First-principles data

formula & space group & measured & theory & remark & enthalpy of formation [eV per atom] \\
\hline
MgCs2H4 & I4/mmm & - & revTPSS & - & -0.34 \\
Y2Si & Cmcm & - & LDA & doubtful: it includes the strain energy of another functional's geometry & -0.58 \\
zinc-blende AlP & - & formation enthalpy = -39.3 kcal/mol (298 K) & r2SCAN & - & -0.75 \\
Ag4OBrI & I4mm & - & TPSS & doubtful: it includes the strain energy of another functional's geometry & -0.12 \\
HgAlTeBr & P3m1 & - & PBEsol & - & -0.50 \\
NiLuAs & P63/mmc & - & PBEsol & - & -1.02 \\
Sc2SnSi3O11 & P1 & - & HSE06+D3(BJ) & - & -2.81 \\
ordered BaS0.25Se0.75 & P4/mmm & - & PET-OMat-S (machine-learned potential) & - & -2.05 \\
ThCaBr6 & C2/m & - & rVV10 & - & -2.13 \\
BaAg5 & F-43m & - & PBEsol & - & -0.10 \\
Ag4Si & Im-3m & - & LDA & - & 0.21 \\
Rh2LaB2P & I4/mmm & - & r²SCAN-L & - & -0.68 \\
SnMgCu2SSe3 & Cm & - & AM05 & doubtful: it includes the strain energy of another functional's geometry & -0.50 \\
InMoHf2 & P4/mmm & - & r2SCAN & - & -0.27 \\
SnMgPAs & I212121 & - & LDA & - & -0.29 \\
Cd2MgS2Se & Imm2 & - & MS-PBEl & - & -0.86 \\